DFT results

rev-vdW-DF2//r²SCAN+rVV10 predicts that the reaction Hf* + 4 F* + 4 Ga(NMe2)3(g) → Hf vacancy + Hf(NMe2)4(g) + 4 GaF(NMe2)2(g) at a top Hf atom (originally bonded to 6 F) on HfF4 (100) (in-plane supercell area: 1.52 nm2) (remark: r2SCAN+rVV10 missed its lab check on which materials etch) has a ΔE_rxn per atom removed (overall reaction) of 4.48 eV.